- CaPbHf2O6 (Imm2), ε_biax = +3% in the (100) plane: r2SCAN meta-GGA (remark: without LO-TO splitting) maximum zone-center phonon frequency (no LO-TO splitting) 776 1/cm
- CdZn4Se4Te (R3m), -0.8% biaxial strain in the (11-20) plane: SevenNet-l3i5 (machine-learned potential) lowest zone-center optical phonon frequency (negative if imaginary) 23.20 1/cm
- CaSnAs2 (I-42d): DFT-LDA (remark: without LO-TO splitting) maximum zone-center phonon frequency (no LO-TO splitting) 244 1/cm
- Al4N3P (Cm): HSE06 hybrid DFT theoretical E_g 1.20 eV